Calculated properties

r²SCAN+rVV10 predicts that the (30-31) facet of Nd-Dy compound Nd3Dy in P63/mmc, hexagonal has a surface energy of 1.05 J/m2. r²SCAN+rVV10 gives the (11-1) facet of N9 P1 S1 in P21/c, monoclinic a surface energy of 0.12 J/m2. r2SCAN predicts that the (103) facet of Mg-Au compound MgAu2 in I4/mmm, tetragonal has a surface energy of 1.03 J/m2. r²SCAN+rVV10 predicts that the (11-1) surface of Ag2In2Te3S in C2 has a surface energy of 0.41 J/m2.